Crystal & Case & Theory & Remark & ¹⁷O NMR quadrupolar coupling parameter C_Q [MHz] & Asymmetry parameter η of the electric field gradient tensor \\
\hline
amorphous InGaZnO_x (In/Ga/Zn molar ratio 1/4/1) & O atom (bonded to 1 In, 1 Ga and 2 Zn; 2.96 Å from the defect) at an O vacancy holding two H (charge 0; as two H on metals; the missing O was bonded to 3 Ga; nearest metals Ga at 2.1 Å, Ga at 2.3 Å, Ga at 2.9 Å, Zn at 3.0 Å and Ga at 3.2 Å) & DFT-r2SCAN & such values missed their lab check; a learned potential made the glass; includes a lasting rearrangement of the glass; the sign means little, as η is near 1 & 2.64 & 0.94 \\